| compound | space group | case | theory | remark | highest phonon wavenumber at q = 0 (without LO–TO splitting) [1/cm] |
|---|---|---|---|---|---|
| HgYOSe | C2 | in the unit cell of HgBiOSe | r2SCAN meta-GGA | doubtful; without LO-TO splitting | 501 |
| InGaSc2N4 | R3m | in the unit cell of InGaAl2N4 | r2SCAN meta-GGA | without LO-TO splitting | 839 |